Computed values

1. Pt3Pd4 (space group R3), on the lattice of Pt3Ni4: DFT-r2SCAN C33 675.0 GPa, C44 85.12 GPa, Poisson's ratio (Voigt–Reuss–Hill average) 0.395, vL (polycrystal) 5.812 km/s, transverse sound velocity vt of the polycrystalline aggregate 2.425 km/s, θD from the mean sound velocity 348.7 K